Computed values

* InAl3P2Sb2 [R3m], (11-20) surface, 6.3 Å film: N12-SX ionization energy 5.32 eV
* Rb2Se5 [C2/m], (010) facet, thickness t = 8.5 Å: r2SCAN meta-GGA ionization energy 4.40 eV
* ordered Cd0.8Zn0.2S [R3m], (11-20) facet, thickness t = 8.1 Å: HISS ionization energy 6.99 eV
* InGaAlP3 [Cc], (010) facet, thickness t = 17.8 Å: WC ionization energy 5.16 eV
* HRhS2 [Pmn21], ultrathin sheet, 1-layer-thick film: HSE06+D3 ionization energy 6.15 eV
* Ba2GaSnAs [P21/m], (100) facet, thickness t = 15.0 Å: r2SCAN meta-GGA ionization energy 2.88 eV
* barium titanium oxide [C2/c], (110) facet, thickness t = 15.1 Å: r2SCAN meta-GGA ionization energy 5.69 eV
* ordered Zr0.5Ti0.5Se2, ultrathin sheet: HSEsol ionization energy 5.83 eV